crystal & system & functional & mean Bader charge on Ge atoms [e] & mean Bader charge on Hf atoms [e] & mean Bader charge on Zr atoms [e] & mean Bader charge on Ti atoms [e] & mean Bader charge on O atoms [e] \\
\hline
antipolar orthorhombic (Pbca) Hf0.5Zr0.5O2 with Ge on 3.12% of the cation sites and Ti on 3.12% of the cation sites & stress-free, one quasi-random Hf15Zr15GeTiO64 cell & r2SCAN+rVV10 & 2.49 & 2.73 & 2.69 & 2.35 & -1.35 \\